First-principles data

| crystal | space group | theory | result |
|---|---|---|---|
| Pb2TiGeO6 | P4mm | r²SCAN shifted to the HSE06 gap | n(0) 2.30; clamped-ion dielectric permittivity ε(∞) 5.31; real refractive index (589 nm) 2.39; Δn(λ → ∞) 0.029; optical birefringence at 589 nm 0.048; reciprocal dispersive power 19 |
| CrCuGa2Ir4 | P4/mmm | r2SCAN meta-GGA | atomic volume 13.5 Å³ per atom |
| Cs2CuNbTe4 | Fddd | r²SCAN+rVV10 | formation energy per atom -0.82 eV/atom |
| CsCl-type HfRh | - | r2SCAN meta-GGA | ε′(633 nm) -5.5; dielectric loss factor ε″ at 633 nm wavelength 5.7 |
| Br5CaCsRb2 | Immm | r²SCAN+rVV10 | DOS effective mass md* of the conduction band 0.41 mₑ; Nc at 300 K 6.5e+18 cm⁻³; energy separation between the two lowest conduction bands 0.87 eV; effective hole mass 2.0 mₑ; hole density-of-states effective mass 7.7 mₑ; VB effective density of states at 300 K 5.4e+20 cm⁻³ |
| Cl3NiTl | P6_3/mmc | r²SCAN+U | hole effective mass in the ab plane 3.5 mₑ; hole effective mass along the c axis 4.0 mₑ |
| AgAu3Ge4La2 | P-4m2 | r2SCAN meta-GGA | La 5d projected DOS at the Fermi level (states/eV per La atom) 0.43; La 4f projected DOS at the Fermi level (states/eV per La atom) 0.087; Ag 4d projected DOS at the Fermi level (states/eV per Ag atom) 0.070; Au 5d projected DOS at the Fermi level (states/eV per Au atom) 0.095; Ge 4s projected DOS at the Fermi level (states/eV per Ge atom) 0.030; Ge 4p projected DOS at the Fermi level (states/eV per Ge atom) 0.29 |
| In(NH3)3Cl3 | P-1 | r²SCAN+rVV10 | DOS effective mass md* of the conduction band 0.50 mₑ; Nc at 300 K 8.9e+18 cm⁻³; energy separation between the two lowest conduction bands 0.94 eV; effective hole mass 5.9 mₑ; hole density-of-states effective mass 8.9 mₑ; VB effective density of states at 300 K 6.7e+20 cm⁻³ |
| F6LiScSn | P312 | r2SCAN meta-GGA | theoretical lowest direct energy gap with spin–orbit effects 4.83 eV |
| ThB4 | P4/mbm | r2SCAN meta-GGA | bulk elastic modulus 204 GPa |
| KScS4 | P4/nbm | HSE06 hybrid DFT | theoretical energy band gap 1.57 eV |
| AsBaCo2Ge | I4mm | r2SCAN meta-GGA | Ba 5d projected DOS at the Fermi level (states/eV per Ba atom) 0.28; Co 3d projected DOS at the Fermi level (states/eV per Co atom) 0.73; Ge 4s projected DOS at the Fermi level (states/eV per Ge atom) 0.021; Ge 4p projected DOS at the Fermi level (states/eV per Ge atom) 0.31; As 4s projected DOS at the Fermi level (states/eV per As atom) 0.020; As 4p projected DOS at the Fermi level (states/eV per As atom) 0.27 |
| Br8InNa2Pu | P2/m | r²SCAN+U | EFG Vzz (Na) 0.65 ×10²¹ V/m²; Na-site field-gradient asymmetry parameter 0.24; absolute value of the nuclear quadrupole coupling constant of sodium 1.64 MHz; highest ν_NQR(Na) 0.828 MHz; EFG Vzz (In) -7.97 ×10²¹ V/m²; In-site field-gradient asymmetry parameter 0.17 |
| CaBr2·2H2O | C2/m | r²SCAN+rVV10 | splitting of the top two valence bands 0.21 eV |
| GaRh4Y5 | P4/mmm | r2SCAN meta-GGA | EFG Vzz (Ga) -0.56 ×10²¹ V/m²; Ga-site field-gradient asymmetry parameter 0.00; absolute value of the nuclear quadrupole coupling constant of gallium 2.33 MHz; highest ν_NQR(Ga) 1.16 MHz |
| Si2TaTi2 | P4/mbm | r2SCAN meta-GGA | unscreened plasma energy of the conduction electrons 3.54 eV; minimum principal-axis bare plasma energy ħω_p,min 3.23 eV; lowest volume plasmon energy Ep 19.64 eV; solar absorptance at zero transmittance 45 %; visible light transmittance of a 10 nm film 25 %; width of the hyperbolic region 0.00 eV |